Calculated properties

near-interface V_O in a ZrO₂/SiO₂/Si(001) heterostructure, 1.7 Å into the amorphous SiO2 from interface 3, the second interface of SiO2 with ZrO2, at a site bonded to 2 Si, Fermi level at the VBM of Si, against O2 molecules | r2SCAN (remark: one site in one model; includes a wider rearrangement of the stack; not converged with the cell's size; not checked against measurements) | formation energy for a defect charge of +2 6.36 eV